Simulation summary

Formula & Symmetry & System & Method & Remark & Result & measured \\
\hline
InSn & P-6m2 & - & rMS-RPBEl & - & atomic volume 26.6 Å³ per atom & - \\
SrLaPSe & R3m & +1.6% biaxial strain in the (0001) plane, other dimensions held & vdW-DF2 & - & strain-induced change in total energy 5.835 meV per atom; average in-plane stress (tensile positive) 1.803 GPa & - \\
orthorhombic RbHgAuS$_2$ & Cmme & - & HSE06 & without LO-TO splitting & highest-frequency Γ mode without LO–TO splitting 335 cm^-1 & - \\
orthorhombic ordered Si$_{0.5}$Ge$_{0.5}$ & Amm2 & +3% shear strain between [100] and [001] & HSE06 & - & theoretical minimum direct band gap 1.015 eV; strain-induced change in total energy 4.520 meV per atom; τ 2.254 GPa & - \\
triclinic InBiTa$_2$O$_8$ & P-1 & - & PBEsol & - & lowest zone-centre optic mode frequency (negative when imaginary) 52.37 cm^-1 & - \\
rhombohedral Ca$_2$Pd$_3$As & R-3m & - & r2SCAN & - & lowest zone-centre optic mode frequency (negative when imaginary) 77.09 cm^-1 & - \\
hexagonal tricobalt nitride & P-6m2 & - & r2SCAN & - & density of electronic states g(E) within roughly 0.2 eV on either side of the Fermi level 0.601 states/eV per atom; avg. Fermi velocity v$_F$ 2.656 10⁵ m/s; spin polarisation in the vicinity of the Fermi level -66.47 %; maximum spin magnetic moment on a single atom 2.078 μ_B & - \\
cubic Mg$_2$Pt$_6$C & Fm-3m & - & HSE06 & - & density of electronic states g(E) within roughly 0.2 eV on either side of the Fermi level 0.055 states/eV per atom & - \\
cubic diamond (carbon) & - & +4.5% shear strain between [110] and [001] & PBEsol & - & strain-induced change in total energy 20.36 meV per atom; τ 25.77 GPa & - \\
orthorhombic YAl$_3$Si$_2$O$_{10}$ & Pnn2 & - & PBEsol & - & electron band mass 0.44 m₀ & - \\
hexagonal BeZn$_2$SeTe$_2$ & P6$_3$mc & - & LDA & - & formation energy per atom -0.45 eV atom⁻¹ & - \\
tetragonal MnAgAu$_2$S$_4$ & I-42m & - & MACE-MPA-0 (machine-learned potential) & - & atomic volume 21.7 Å³ per atom & - \\
Ba2Ra4As3I3 & P-1 & - & PET-MAD-S 1.6 (machine-learned potential) & - & transverse elastic wave velocity in the polycrystal 1.350 km s⁻¹; elastic Debye temperature θ$_D$ 126.0 K & - \\
orthorhombic cobalt digermanide & Pnnm & - & PET-OMat-S (machine-learned potential) & - & atomic volume 15.4 Å³ per atom & - \\
27R-carborundum & - & +1% uniaxial strain along [0001] & PBEsol & - & ε(0) 10.7 & unstrained SiC (α, P63mc): static permittivity 9.7 (298 K, DC) \\
WRuNi2 & I-4m2 & - & HSE06 & without LO-TO splitting & highest-frequency Γ mode without LO–TO splitting 253 cm^-1 & - \\
orthorhombic Ag$_2$CdSnS$_2$Se$_2$ & Fmm2 & - & r2SCANh & - & theoretical minimum direct band gap 0.920 eV & - \\
AgPdZn2 & P4/mmm & - & HSE06 & doubtful: it includes the strain energy of another functional's geometry & formation energy per atom -0.37 eV atom⁻¹ & - \\
TaO2 & P-3m1 & - & HSE06+D3(BJ) & without LO-TO splitting & highest-frequency Γ mode without LO–TO splitting 636 cm^-1 & - \\
hexagonal copper(II) sulphide & P6$_3$mc & - & SCAN & - & density of electronic states g(E) within roughly 0.4 eV on either side of the Fermi level 0.771 states/eV per atom & - \\
CuAl2-type In$_2$Cu & - & +4.5% shear strain between [001] and [100] & HSE06 & - & density of electronic states g(E) within roughly 0.2 eV on either side of the Fermi level 0.275 states/eV per atom; strain-induced change in total energy 3.601 meV per atom; τ 0.999 GPa & - \\
Cu2ScAlSe4 & I-42m & - & PBEsol & without LO-TO splitting & highest-frequency Γ mode without LO–TO splitting 348 cm^-1 & - \\
tetragonal Ba$_2$VO$_4$ & I4/mmm & +3% biaxial strain in the (100) plane, other dimensions held & PBEsol & - & lowest zone-centre optic mode frequency (negative when imaginary) 89.37 cm^-1 & - \\
rhombohedral W$_3$N$_2$ & R-3m & - & r2SCAN & - & density of electronic states g(E) within roughly 0.2 eV on either side of the Fermi level 0.452 states/eV per atom; intraband plasma frequency ω$_p$ (isotropic average) 6.974 eV; bare in-plane plasma frequency ω$_p$,ab 8.346 eV; bare c-axis plasma frequency ω$_p$,c 2.570 eV; (ρλ)_avg over directions 7.807 10⁻¹⁶ Ω m²; ρ$_{0λ}$ within the basal plane 5.682 10⁻¹⁶ Ω m² & - \\
monoclinic Na$_2$LiFe$_3$O$_6$ & C2/m & - & MACE-MPA-0 (machine-learned potential) & - & Hill shear modulus 67.53 GPa; VRH Young's modulus 171.3 GPa; highest zone-center phonon frequency of the computed cell 498.5 cm^-1; Poisson's ratio from the Hill-averaged bulk and shear moduli 0.269; polycrystalline longitudinal sound velocity 7.244 km s⁻¹; transverse elastic wave velocity in the polycrystal 4.076 km s⁻¹ & - \\
tetragonal AuSn$_2$In & P4/mmm & - & r2SCAN & - & density of electronic states g(E) within roughly 0.2 eV on either side of the Fermi level 0.384 states/eV per atom; intraband plasma frequency ω$_p$ (isotropic average) 8.782 eV; bare in-plane plasma frequency ω$_p$,ab 8.769 eV; bare c-axis plasma frequency ω$_p$,c 8.806 eV; (ρλ)_avg over directions 8.899 10⁻¹⁶ Ω m²; ρ$_{0λ}$ within the basal plane 8.825 10⁻¹⁶ Ω m² & - \\
rock-salt lead monoselenide & Fm-3m & -2.4% uniaxial strain along [111] & N12 & without LO-TO splitting & highest-frequency Γ mode without LO–TO splitting 36 cm^-1 & unstrained PbSe (NaCl type, Fm-3m): zone-centre TO phonon 44 cm⁻¹ (77 K) \\
orthorhombic KNa$_2$ZnH$_5$ & Immm & - & r2SCAN & without LO-TO splitting & highest-frequency Γ mode without LO–TO splitting 1263 cm^-1 & - \\
monoclinic Al$_4$SiO$_8$ & C2/m & - & r2SCAN & - & formation energy per atom -3.19 eV atom⁻¹ & - \\
KBr2 & C2/m & - & HSE06 & - & theoretical electronic band gap 3.39 eV & - \\
cubic Mn$_2$OsSi & F-43m & - & PET-OMat-S (machine-learned potential) & not the ground state & Hill shear modulus 129.5 GPa; VRH Young's modulus 331.3 GPa; elastic modulus C$_{11}$ 389.1 GPa; elastic modulus C$_{12}$ 180.0 GPa; elastic modulus C$_{44}$ 149.4 GPa; Poisson's ratio from the Hill-averaged bulk and shear moduli 0.279 & - \\
tetragonal AgIn$_2$PSe$_2$ & I-4m2 & -0.5% biaxial strain in the (001) plane & optPBE-vdW & - & strain-induced change in total energy 0.239 meV per atom; average in-plane stress (tensile positive) -0.263 GPa & - \\